Computed values

* Sr4Se3O (Pm-3m, No. 221): PBEsol ΔE_f -2.04 eV/atom
* InRh2Hf (Fm-3m, No. 225): PBEsol ΔE_f -0.77 eV/atom
* ordered W0.5Mo0.5Ge2 (P4/mmm, No. 123): r²SCAN ΔE_f 0.01 eV/atom
* NaS4I (I41/amd): r²SCAN (remark: doubtful) ΔE_f -0.16 eV/atom
* Al2LaSb2 (P-3m1, No. 164): rSCAN (remark: doubtful: it includes the strain energy of another functional's geometry) ΔE_f -0.40 eV/atom
* Ti2RuCu (P4mm): PBE (remark: doubtful: it includes the strain energy of another functional's geometry) ΔE_f -0.18 eV/atom
* Zr2Ir (I4/mcm): PBEsol ΔE_f -0.68 eV/atom
* BeZnS2 (P3m1): PET-MAD-S 1.6 (machine-learned potential) ΔE_f -1.09 eV/atom